Computed values

We ran r²SCAN on W at the Σ13 (510)[001] symmetric tilt grain boundary in bcc Mo (substituting on the most compressed Mo site, one solute atom per 0.76 nm²) (remark: this method missed its lab check) and found that its E$_{seg}$ relative to a substitutional site in bulk Mo (negative if bound) is 0.05 eV.